compound; system; functional; remark; result
5-layer stack of WS2 in AbA BcB CbC BaB AbA stacking; sites lettered from the bottom, anions in capitals; rev-vdW-DF2; not checked against measurements; "VBM relative to the vacuum level above -5.403 eV; CB edge position vs. top vacuum level -4.343 eV"
interstitial O in amorphous Ga-Zn oxide (Ga:Zn = 1:2); charge -2, as an oxide ion, with O bonded to Ga at 1.96 Å, Zn at 1.99 Å, Zn at 2.03 Å, Zn at 2.33 Å; r2SCAN; a learned potential made the glass; "highest harmonic LVM wavenumber of the defect in a rigid host 485 cm^-1; AIM charge q(O) of that atom -1.31 e"